DFT results

Compound & Symmetry & Method & Remark & ΔEf [eV per atom] \\
\hline
AlGa3PSb3 & Cm & DFT-LDA & doubtful: it includes the strain energy of another functional's geometry & -0.16 \\
InAl7As5Bi3 & R3m & DFT-LDA & doubtful: it includes the strain energy of another functional's geometry & -0.22 \\